Simulation summary

According to OFR2, Pb_Al in 3R-copper aluminum dioxide (site fraction 1/13) has a total spin magnetic moment of the cell of 0.999 μB and a highest spin magnetic moment among all atomic sites of 0.238 μB. At the HISS level, V_Cl^{0} (1-fold site) in triclinic Cl2Cs [No. 2] (periodic cell with 30 atoms) shows a theoretical electronic gap between occupied and empty levels of 3.020 eV, a total spin magnetic moment of the cell of 1 μB and a highest spin magnetic moment among all atomic sites of 0.478 μB. At the PBEsol level, Mn3Fe3CoPt [Pmm2] (remark: doubtful) shows an a of 3.534 angstrom, a b-axis lattice constant of 3.621 angstrom and a cell parameter along the c axis of 7.044 angstrom. At the r2SCAN level, a neutral Ru-on-Al antisite in Y3RuAl3Sn2 [P31m] (27-atom cell) shows an average outward movement of the atoms coordinating the defect site of -0.036 angstrom and a maximum atomic displacement in the host lattice of 0.155 angstrom. According to r2SCAN, Sn_Ga (12-fold site) in trigonal Ga5IrZr3 [No. 157] (site fraction 1/15) has an a of 6.730 angstrom, a cell parameter along the c axis of 4.047 angstrom, an average distance from the dopant site to its 12 nearest neighbors of 2.953 angstrom and a volume change per atom of 1.535 %. According to PBEsol, monoclinic GaLa2N3 [No. 15] has a V/N of 15.2 Å³/atom. At the r2SCAN level, V_Fe^{0} in tetragonal FeTa3W2 [No. 123] (periodic cell with 24 atoms) shows a DOS within ~0.4 eV of E_F of 0.695 states/eV per atom, a spin polarisation of the electronic states near the Fermi level of 7.56 %, a total spin magnetic moment of the cell of 1.65 μB and a highest spin magnetic moment among all atomic sites of 1.803 μB. At the LDA level, Cs_Ba in cubic barium yttrium oxide (BaY2O4) [No. 227] (site fraction 1/8) shows a theoretical largest E_g near the Fermi energy of 3.263 eV and a theoretical electronic gap between occupied and empty levels of 0.000 eV. According to PBEsol, URe3O12 [Im-3m] (remark: doubtful: the cell and its end members may not have kept one structure) has a UO3–ReO3 mixing energy (Pm-3m endmembers as reference) of 129.7 meV per atom. According to HSE06, a film with its surfaces parallel to the (110) planes of Br6Cs2NaTi (thickness t ≈ 8 Å) has a theoretical E_g of 2.81 eV. According to MACE-MPA-0 (machine-learned potential), monoclinic CoFe2Ni2Pd (100) [No. 12] (film thickness 11.3 Å) has a surface formation energy of 2.00 J/m2. At the HSE06 level, the (010) surface of TlCdBr3 [Pnma] (8.2 Å film) (remark: doubtful: a label or description may not fit the structure that was computed) shows an IP of 7.18 eV. According to PBEsol, Hg_Ag in monoclinic AgBr2I [No. 12] (site fraction 1/8) (remark: doubtful) has a substitution energy E_sub of 0.19 eV. According to N12, the (100) surface of MgGa2SiN4 [I-42m] (11.4 Å film) (remark: doubtful: it includes the strain energy of another functional's geometry) has a surface formation energy of 3.26 J/m2. At the PBEsol level, Sc_Ti in tetragonal titanium disulphide (TiS2) [No. 141] (site fraction 1/8) shows a substitution energy E_sub of -0.17 eV. According to r2SCAN, a neutral Pb vacancy (next to 3 S and 3 Se) in Pb5S2Se3 [C2/m] (30-atom cell, from the pure elements) has a formation enthalpy of 2.47 eV.